Formula	System	Functional	Remark	ΔE<sub>B</sub>(Ti 2p3/2) relative to the substrate line [eV]
clean (100)-oriented TiN surface	surface Ti atom (bonded to H and 5 N; 0.1 Å above the adsorbate-free surface's top heavy atom) beside the adsorbed product of the step N2H4 → NHNH2* + H* (N2H4 dissociates at a bond to H), 0.86 nm⁻² coverage	PBEsol ΔSCF on r2SCAN+rVV10 geometries	its lab check passed, but had no case like this; the program warned about the relaxation's electronic state; the product may have lower forms	0.15
pristine C54 TiSi<sub>2</sub>(001)	surface Ti atom (bonded to 7 Si, and to O of the adsorbate; level with the adsorbate-free surface's top heavy atom; one of 2 alike) beside intact adsorbed Mo(CO)6, 0.64 nm⁻² coverage	RPBE ΔSCF on r2SCAN+rVV10 geometries	its lab check passed, but had no case like this; the thin slab distorts; the surface is metastable, as it has a lower form; at best metastable, as a reacted form is lower	0.62
hydroxylated anatase TiO<sub>2</sub> (001) facet with 4.7 singly coordinated OH groups per nm²	Ti atom (in C8H19O3Ti; bonded to 3 O, and to 2 O of the surface) of the adsorbed product of the step O-Ti(OtBu)3* + H2O → O-Ti(OH)(OtBu)2* + tBuOH (earlier: Ti(OtBu)4 binds at O-H and loses OtBu as tBuOH), 0.78 nm⁻² coverage	PBEsol ΔSCF on r2SCAN+rVV10 geometries	its lab check passed, but had no case like this; the real surface's full reconstruction is left out; the product may have lower forms; less sure for a transition metal in a compound	-0.50